Formula  Symmetry  System  Functional  Result
monoclinic strontium calcium magnesium antimonide Sr8Ca15MgSb16  No. 8  -  HSEsol  density 3.88 g/cm³; energy above competing phases 6 meV/atom
SrInSnH  P3m1  -  r²SCAN+rVV10  bulk modulus 41 GPa
orthorhombic intermetallic CeNi  No. 63  -  r2SCAN  density 8.05 g/cm³; energy above competing phases 123 meV/atom; cohesive energy 4.58 eV/atom; states at Fermi level 1.93 per eV per atom
Li5Ni3Sn2O10  P1  neutral O vacancy  r²SCAN+U  change of the net moment by a vacancy 2 μB